Formula & System & Method & Remark & Result \\
\hline
rearranged form of fluorinated wurtzite ZnO(10-10), with F, after adsorbing 1.5 HF per nm² & reaction HF(g) → HF(surface, split or whole), 1.34 nm² cell & RPBE//r²SCAN+rVV10 & not checked against measurements; a rebuilt layer, which a real surface needn't reach & mean reaction energy (from zero up to this coverage) -0.73 eV; mean reaction energy (from 0.7 per nm² up to this coverage) -0.92 eV \\
Si(111), with one H on each top Si atom, after adsorbing 2.6 HCl per nm² & reaction HCl(g) → HCl(surface, split or whole), 1.15 nm² cell & (RPA+rSE)@PBEsol//r²SCAN+rVV10 & r2SCAN+rVV10 missed its lab check on metals; a rebuilt layer, which a real surface needn't reach & mean reaction energy (from zero up to this coverage) -0.62 eV \\
initially clean α-MoO$_{3}$(010) surface after adsorption of 7.0 HF molecules per nm² & reaction HF(g) → HF(surface, split or whole), surface unit cell of 1.29 nm² & r²SCAN+rVV10 & not checked against measurements; a rebuilt layer, which a real surface needn't reach; the slab may be too thin & mean reaction energy (from zero up to this coverage) -0.58 eV; mean reaction energy (from 5.4 per nm² up to this coverage) -0.72 eV \\
initially clean Cu(110) after adsorption of 5.6 I atoms per nm² & reaction 1/2 I2(g) → I(surface), surface unit cell of 0.72 nm² & rev-vdW-DF2//r²SCAN+rVV10 & r2SCAN+rVV10 missed its lab check & mean reaction energy (from zero up to this coverage) -1.92 eV; mean reaction energy (from 2.8 per nm² up to this coverage) -1.88 eV \\